{"formula": "monoclinic Fe2ZrO5", "sg": "C2/c, monoclinic", "xc": "r2SCAN meta-GGA", "remark": "not an altermagnet", "spin polarisation of a current along its best direction [%]": 0.00, "largest altermagnetic splitting [eV]": 0.00, "mean altermagnetic splitting [eV]": 0.000}
{"formula": "rhombohedral MnAl8B18", "sg": "R-3m, rhombohedral", "case": "double counting: following, bands: r2scan, kelvin: 600", "xc": "r2SCAN+DMFT at 600 K", "magnetic ions' share of the states at the poorer edge of the gap by DMFT, taken as 0 if there is no gap or a wide band sets it [%]": 0.00}
{"formula": "monoclinic Mo3O4(OH)2", "sg": "P2_1/c, monoclinic", "xc": "r2SCAN+U", "magnetic moment [μB/atom]": 0.0}
{"formula": "orthorhombic Ag2ZnSb", "sg": "Pnma, orthorhombic", "xc": "r2SCAN+rVV10", "volume [Å³/atom]": 19}
{"formula": "trigonal VRu3Ge2", "sg": "P-3m1, trigonal", "case": "(10-12) face", "xc": "r2SCAN meta-GGA", "work function [eV]": 4.6}
{"formula": "orthorhombic YPaIr", "sg": "Pnma, orthorhombic", "case": "(103) face", "xc": "r2SCAN meta-GGA", "work function [eV]": 3.3}
{"formula": "rhombohedral SrNi(SeO4)2", "sg": "R-3, rhombohedral", "xc": "r2SCAN+U", "bulk modulus [GPa]": 61}
{"formula": "CrTiNb8O7", "sg": "P4/mmm", "case": "(001) surface", "xc": "r2SCAN meta-GGA", "surface energy [J/m2]": 1.4}
{"formula": "orthorhombic CaCu2AuTc4O12", "sg": "Immm, orthorhombic", "xc": "r2SCAN+U", "volume [Å³/atom]": 11}
{"formula": "orthorhombic Sr2YAlO5", "sg": "Pbcn, orthorhombic", "xc": "r2SCAN meta-GGA", "density [g/cm³]": 4.48, "energy above competing phases [meV/atom]": 17, "cohesive energy [eV/atom]": 6.20}
{"formula": "LiVTe2", "sg": "C2/m", "case": "(11-2) surface", "xc": "r2SCAN meta-GGA", "work function [eV]": 4.8}
{"formula": "tetragonal Rb3NiO2", "sg": "P4_12_12, tetragonal", "xc": "r2SCAN meta-GGA", "volume [Å³/atom]": 24}
{"formula": "tetragonal Ga4SnSb2Se", "sg": "I-42m, tetragonal", "case": "(102) face", "xc": "r2SCAN+rVV10", "surface energy [J/m2]": 0.7}
{"formula": "Nb2SeS2", "sg": "P21/m", "xc": "optB88-vdW", "formation energy [eV/atom]": -1.1}
{"formula": "orthorhombic MgNiAs", "sg": "Pnma, orthorhombic", "case": "(112) face, no spin", "xc": "r2SCAN meta-GGA", "surface energy [J/m2]": 0.9}
{"formula": "triclinic Sn2Nb2O5", "sg": "P-1, triclinic", "xc": "r2SCAN+rVV10", "formation energy [eV/atom]": -2.2}